Calculated properties

compound & symmetry & case & method & remark & change in the rigid work of separation per Rh atom (from the pure crystal's) [eV] & peak traction (in rigid separation, estimated at r2SCAN's peak opening) [GPa] & relative change in the peak traction (from the pure crystal's, estimated at r2SCAN's peak opening) [%] \\
\hline
hexagonal ruthenium metal & No. 194 & cleavage along a (0001) plane doped with Rh at Ru sites, Γ_Rh = 3.95 nm⁻² (1 per 4 primitive 2D cells), cell charge q = 0, cleaved between atomic planes spaced by 2.13 Å & RPBE on rescaled r²SCAN geometries & not checked against measurements & -0.41 & 33.6 & -3.8 \\